PBE gives a sheet of CaI2 a computed smallest direct gap of 4.536 eV.

PBEsol gives AuSn2 [Fm-3m] (lattice fixed to that of AuGa2) (remark: doubtful) a mean Fermi velocity of 10.85 10⁵ m/s.

PBE predicts that Ni3Cd2Si3As6 [I-43m] has a net magnetic moment of 0.00 μB per atom.

PBE+D3(BJ) predicts that TaReS3Se [P3m1] has a density of 8.075 g/cm³, a mean distance to the nearest neighbour of 2.446 Å, a lattice constant a of 3.298 Å, a lattice constant c of 11.84 Å and a mean distance from the Ta site to its 6 nearest neighbours of 2.516 Å.

PBEsol predicts that L12 FeNi3 [Pm-3m] has a net magnetic moment of 1.16 μB per atom. Experiment gives it a saturation moment per atom of 1.2 μB (Cu3Au type, 0 K, ordered state).

MACE-MPA-0 (machine-learned potential) predicts that MgCdGa4O8 [F-43m] (-1% [110] uniaxial strain) has a volume of 11.3 Å³ per atom.

TPSS gives Mo6CuPt [Pm-3] a density of states within about 0.2 eV of the Fermi level of 0.823 states/eV per atom.

LDA gives GeSi5 [P3m1] a volume of 20.3 Å³ per atom.